| Crystal | System | Method | Remark | Result |
|---|---|---|---|---|
| amorphous SiO2 with 4.1 Si-CH3 per nm² | etch step (*O)2Si(CH3)2 + H2O(g) → (*O)Si(CH3)2(OH) + *OH (H2O breaking the Si-O back bond), at the Si that starts bonded to O at 1.64, O at 1.65, C at 1.84 and C at 1.85 Å, whose 1.64 Å bond breaks, 1.45 nm² cell | HSE06-D3(BJ)//r2SCAN+rVV10 with a CCSD(T) cluster correction | not checked against measurements; one patch of a glass that a learned potential made; one site of one small amorphous model | binding energy of the reactant to the surface (negative if bound) -0.38 eV |
| Si(111) with one H bonded to every outermost Si atom | etch step (*Si)GeBr3 + HF(g) → *SiH + GeBr3F(g) (HF breaking the last Ge-Si back bond), A = 1.15 nm² per surface cell | HSE06-D3(BJ)//r2SCAN+rVV10 with a CCSD(T) cluster correction | not checked against measurements | initial-state adsorption energy E_ads (negative values indicate binding) -0.20 eV; energy of reaction between the separated reactants and the separated products 0.54 eV; reaction energy to the adsorbed products, referenced to the separated reactants, excluding desorption 0.16 eV; energy to desorb the gaseous product 0.38 eV |